Q: What does r²SCAN give for a freestanding sheet of HfSnS₂Se₂ (uniaxial strain ε_yy = -2%, y in-plane and ⊥ shortest lattice vector) (remark: doubtful: the gap is so narrow that the bands may be crossed or inverted)?
A: The calculated minimum direct band gap is 0.781 eV.